Simulation summary

## W2Mo2Ni in P1, -1.5% biaxial strain in the (001) plane
DFT (PBEsol) results
remark: doubtful: it relaxed to a cell whose proportions differ from the given one's by over 8%
density of states within about 0.2 eV of the Fermi level: 1.062 states/eV per atom
energy relative to the unstrained cell: 6.210 meV/atom
mean in-plane stress, positive in tension: -4.215 GPa